{"formula": "C dangling bond (backed by three Si) with added H near the interface of nitrided SiO2 on 4H-SiC(11-20)", "case": "0.8 Å into the 4H-SiC from interface 1", "xc": "HSE06", "remark": "one site in one model; shallow levels aren't counted; a lower structure may be missing", "charge state stable throughout the bandgap of 4H-SiC [e]": 0.00}